First-principles data

At the PW91 level, MoW3Se6Te2 (space group #6) shows a computed band-gap energy of 0.75 eV.